[rev-vdW-DF2] SiF2N(CH3)2* on Ni/Si-terminated NiSi(111): shortest N-Si distance (adsorbate N, surface Si) = 1.96 angstrom, shortest Si-Ni distance (adsorbate Si, surface Ni) = 2.19 angstrom, shortest bond from adsorbate Si to surface Si = 2.74 angstrom, C–N bond length in the adsorbate = 1.49 angstrom, N–Si bond length in the adsorbate = 1.90 angstrom, longest Si-F bond length in the adsorbate = 1.62 angstrom